Crystal, Space group, Method, Unit-cell parameter a [Å], Unit cell dimension c [Å], ρ [g cm⁻³], Average nearest-neighbour interatomic distance [Å], Mean interatomic distance between indium and its 12 nearest neighbouring atoms [Å], Mean interatomic distance between gallium and its 12 nearest neighbouring atoms [Å]
tetragonal Ga5InLaLi, P4/mmm, GGA-PBEsol, 4.322, 8.419, 6.432, 2.954, 2.965, 3.044